Calculated properties

- the aqueous cleavage of the Zr-O bond of Zr(OH)3-OZr(OH)3 (a cluster model of ZrO2) by water (helped by NH3), 3 further explicit waters, etchant at 1 mol/L, hydrolysis: PBE0-D3(BJ)/SMD//B3LYP-D4 (remark: this method missed its lab check; includes the metal's uptake of water; the metal may hold too few waters; forms with a further bridge, which can be much lower, were left out) relative Gibbs energy of the pre-reactive complex (25 °C, separated reactants as zero) -43.6 kJ/mol, G(product complex) − G(separated reactants) at 25 °C -8.6 kJ/mol